{"compound": "tetragonal titanium sulfide (TiS2)", "space_group": "#141", "system": "iron substituting for titanium, 1 in 8", "method": "HSE06", "remark": "doubtful: it includes the strain energy of another functional's geometry", "substitutional energy [eV]": 4.4}